Computed values

formula	system	method	remark	result
α-cristobalite SiO₂(101) slab with 4.9 single Si–OH groups per square nanometer of surface	reaction O-SiF3* + H2O → O-SiF2(OH)* + HF (co-reactant's ligand exchange; following O-H* + SiF4 → O-SiF3* + HF; the grafted Si is bonded to one O of the surface), in-plane supercell area of 1.63 nm²	HSE06-D3(BJ)//r2SCAN+rVV10 with a CCSD(T) cluster correction	r2SCAN+rVV10 missed its lab check on barriers; a higher saddle may lie on the way	activation barrier (from the adsorbed state) 1.11 eV; transition-state energy (relative to the separated reactants) 0.37 eV; reverse barrier (from the adsorbed products) 0.83 eV; overall barrier (largest rise from any state to a later one, desorption included) 1.11 eV
β-Si₃N₄(0001) with a mixed termination of 6.0 NH₂ nm⁻² and 6.0 NH nm⁻²	etch step (*N)2(*NH)GeF + HCl(g) → (*N)2GeClF···*NH2 (HCl adding across the Ge-N back bond (to *NH); Ge in place of the reacting Si atom), simulation cell of 1.50 nm²	rev-vdW-DF2//r2SCAN+rVV10	r2SCAN+rVV10 missed its lab check on barriers; a higher saddle may lie on the way; a proton is already shared or passed in the adsorbed state	activation barrier (from the adsorbed state) 1.25 eV
Ge(111), with one H on each top Ge atom	etch step (*Ge)GeH2(OH) + H(g) → *Ge• + GeH3(OH)(g) (H• breaking the last Ge-Ge back bond), 1.25 nm² cell	r2SCAN+rVV10	this method missed its lab check on barriers; no saddle was found; semilocal DFT tends to lower or remove radicals' barriers	activation barrier (from the start of the path) 0.00 eV; overall barrier (largest rise from any state to a later one, desorption included) 0.26 eV
Si(111), with one H on each top Si atom	etch step (*Si)3SiH + Br(g) → (*Si)3Si• + HBr(g) (Br• taking H), 1.15 nm² cell	HSE06-D3(BJ)//r2SCAN+rVV10 with a CCSD(T) cluster correction	this method missed its lab check on barriers; a barrierless path may exist; semilocal DFT tends to lower or remove radicals' barriers; the saddle may be that of another motion	activation barrier (from the start of the path) 0.00 eV